Calculated properties

Q: What does r2SCAN give for the Σ5 (310)[001] symmetric tilt grain boundary in rock-salt TiC (remark: not checked against measurements)?
A: The work of separation of the interface is 2.42 J/m².